Q: What does rev-vdW-DF2 give for MoCrC2 (10-10) (P-3m1, #164) (9.7-Å-thick slab) (remark: doubtful)?
A: The work function is 4.82 eV.

Q: What does PBE+D3 give for the neutral V_{Sb} defect (next to 5 S and 1 Te) in a sheet of Sb4S3Te3 (cell size N_atoms = 20) (remark: doubtful)?
A: The work function is 6.36 eV.

Q: What does DFT-LDA give for the Ga_{Ge} defect (site 2 of 2) in a sheet of GeAsSe (substituted fraction x = 1/8)?
A: The work function is 5.82 eV.

Task: estimate the PBEsol+D3(BJ) result for a nanosheet of Zn2Sn2Se3Te3 (Cm, #8) (2-layer slab) (remark: doubtful).
Answer: work function 4.65 eV

Q: What does r²SCAN give for a (11-20) film of CoNiGeSi3 (about 8 Å thick, with Ir for the outermost Co)?
A: The work function is 5.03 eV.

Q: What does optB86b-vdW give for Ru2PtNi (110) (Pmmm, #47) (4.3-Å-thick slab)?
A: The work function is 5.48 eV.

Q: What does GGA-PBE give for TiTaSiGe (010) (Cm, #8) (3.6-Å-thick slab)?
A: The work function is 3.99 eV.

Task: estimate the GGA-PBE result for HfOs2 (10-10) (P6_3/mmc, #194) (4.5-Å-thick slab).
Answer: work function 4.05 eV

Task: estimate the GGA-PBE result for a (010) slab of CoFe (t_film ≈ 8 Å, surface ∥ parent {110}_cubic, outermost Fe → Mn).
Answer: work function 4.58 eV

Task: estimate the GGA-PBE result for the (100) surface of Ta2WMo2 (C2/m) (13.1 Å film).
Answer: work function 3.99 eV

Q: What does PBE+D3(BJ) give for a nanosheet of InPN2 (P3m1, #156) (4-layer slab) (remark: doubtful)?
A: The work function is 4.13 eV.

Task: estimate the DFT-LDA result for a (001) slab of titania (TiO2) (~9 Å thick, outermost O replaced by Se).
Answer: work function 5.65 eV